{"formula": "LiNbO3-type LiO3Ta(11-20) surface", "case": "t_film = 10.3 Å", "xc": "DFT-PBEsol", "electron affinity χ [eV]": 3.42}
{"formula": "B2 TiZn", "xc": "DFT-PBE", "E_form [eV/atom]": -0.19}
{"formula": "hafnium zirconium nitride HfZr2N3", "sg": "#164", "case": "(10-10) surface plane, t_film = 8.3 Å", "xc": "DFT (LDA)", "theoretical band-gap energy [eV]": 0.00}
{"formula": "ordered Ga0.75Al0.25P0.5As0.5", "sg": "#160", "case": "neutral P vacancy defect (Vac(P)) (site 2 of 2), 32-atom supercell, elemental reference states", "xc": "MACE-MPA-0 (machine-learned potential)", "E_form [eV]": 2.83}
{"formula": "C3Si5", "sg": "#215", "xc": "DFT-PBEsol", "ρ [g cm⁻³]": 2.927, "nearest-neighbor distance averaged over all atoms [Å]": 1.988, "a [Å]": 4.643, "mean nearest-neighbour (NN) distance of carbon for a coordination number of 4 [Å]": 1.960, "mean nearest-neighbour (NN) distance of silicon for a coordination number of 4 [Å]": 2.049}
{"formula": "tetragonal Pt2Si(100) surface", "case": "t_film = 9.8 Å", "xc": "DFT-PBEsol", "nearest-neighbor distance averaged over all atoms [Å]": 2.436, "extent of the slab's atomic coordinates along the surface normal [Å]": 7.998, "minimum distance between any two atoms [Å]": 2.405}
{"formula": "L12-ordered Fe3Pt(111) surface", "case": "t_film = 8.6 Å", "xc": "DFT-r2SCAN", "magnetic moment per atom [μB per atom]": 2.37}
{"formula": "Al3As2P(11-20) surface", "sg": "#156", "case": "t_film = 6.0 Å", "xc": "DFT-PBE", "electron affinity χ [eV]": 5.06}